We ran derived from perturbation theory for the dielectric response (r2SCAN) on orthorhombic SiOTe (Cmc21) and found that its birefringence within the layers is 0.786.
When Sb3AsO6 (P1) is calculated with derived from perturbation theory for the dielectric response (r2SCAN), the birefringence within the layers is 0.185.
When CdGa2Te2Cl4 (P2/m) is calculated with derived from perturbation theory for the dielectric response (r2SCAN), the birefringence within the layers is 0.271.
When NbOI2 (C2) is calculated with derived from perturbation theory for the dielectric response (r2SCAN), the birefringence within the layers is 0.408.
When triclinic LaBr3(ClO2)2 (P-1) is calculated with derived from perturbation theory for the dielectric response (r2SCAN), the birefringence within the layers is 0.331.
We ran derived from perturbation theory for the dielectric response (r2SCAN) on monoclinic magnesium chlorite (C2/m) and found that its birefringence within the layers is 0.272.
We ran derived from perturbation theory for the dielectric response (r2SCAN) on monoclinic LiCl3·2H2O (P2/m) and found that its birefringence within the layers is 0.391.
We ran derived from perturbation theory for the dielectric response (r2SCAN) on triclinic CdAlCl4 (P-1) and found that its birefringence within the layers is 0.003.